We ran MACE-MPA-0 (machine-learned potential) on Hg7S5SeTe (R3m, No. 160) and found that its wavenumber of the lowest-lying optical phonon at the Brillouin zone centre (negative if imaginary) is -130.0 cm⁻¹.
When Ru2Ir (P-6m2) is calculated with HSE06, the wavenumber of the lowest-lying optical phonon at the Brillouin zone centre (negative if imaginary) is 84.22 cm⁻¹.
When Li2InAlSeS3 (P1, No. 1) (-1.6% biaxial strain in the (001) plane) is calculated with HSE06, the wavenumber of the lowest-lying optical phonon at the Brillouin zone centre (negative if imaginary) is 89.53 cm⁻¹.
When InAl3As4 (P-43m, No. 215) (-0.8% uniaxial strain along [001]) is calculated with PBEsol, the wavenumber of the lowest-lying optical phonon at the Brillouin zone centre (negative if imaginary) is 65.87 cm⁻¹, the average lattice thermal conductivity at 300 K is 22.91 W m⁻¹ K⁻¹, the basal-plane (⊥ c) lattice thermal conductivity at T = 300 K is 23.18 W m⁻¹ K⁻¹, the κL along the c axis at 300 K is 22.35 W m⁻¹ K⁻¹ and the direction-averaged lattice contribution to the thermal conductivity at 300 K with every element isotopically pure is 22.94 W m⁻¹ K⁻¹.
When Cu2SnO2 (C2/c) (on the lattice of Cu2PbO2) is calculated with PBEsol, the wavenumber of the lowest-lying optical phonon at the Brillouin zone centre (negative if imaginary) is 32.46 cm⁻¹.
When Zn2SnSiO6 (R3, No. 146) is calculated with r²SCAN, the wavenumber of the lowest-lying optical phonon at the Brillouin zone centre (negative if imaginary) is 111.3 cm⁻¹, the direction-averaged optical dielectric constant is 4.037, the long-wavelength index of refraction (isotropic average) is 2.009 and the birefringence Δn (ne − no) is -0.033.
We ran AM05 on CuSnF6 (P-1) (remark: doubtful) and found that its wavenumber of the lowest-lying optical phonon at the Brillouin zone centre (negative if imaginary) is 141.9 cm⁻¹.
When Ca2Pb3O8 (C2/m, No. 12) (at 15 GPa) is calculated with PBEsol, the wavenumber of the lowest-lying optical phonon at the Brillouin zone centre (negative if imaginary) is 62.85 cm⁻¹, the direction-averaged optical dielectric constant is 4.561 and the long-wavelength index of refraction (isotropic average) is 2.136.